First-principles data

| Crystal | System | Functional | Remark | O-Sc distance at the transition state (a bond that the reaction forms) [Å] | H-F distance at the transition state (a bond that the reaction forms) [Å] | H-O distance at the transition state (a bond that the reaction breaks) [Å] | F-Sc distance at the transition state (a bond that the reaction breaks) [Å] | Lower bound on the transition state's imaginary frequency [cm-1] |
|---|---|---|---|---|---|---|---|---|
| six-coordinated surface site of ScF3(100) | ligand transfer F* + Hacac → acac* + HF, which hands acac to a top Sc atom (originally bonded to 6 F), 1.62 nm² cell | r2SCAN+rVV10 | the saddle covers only part of the step | 2.01 | 0.97 | 1.57 | 2.72 | 54 |